Calculated properties

According to ωB97X-D3(BJ), Ta(CH3)3Cl2 + PH3 → Ta(CH3)2(PH2)Cl2 + CH4 (gas-phase protonolysis) has a length of the reacting Ta–C bond in the first reactant of 2.14 Å, a Ta–C Mayer bond order in the first reactant (reacting bond) of 1.10, a Hirshfeld stockholder charge of the first reactant's tantalum atom of 0.68 e, a bond distance d(H–P) (reactant 2, reacting bond) of 1.42 Å and a second-reactant Mayer bond order for the H–P bond that undergoes reaction of 0.98.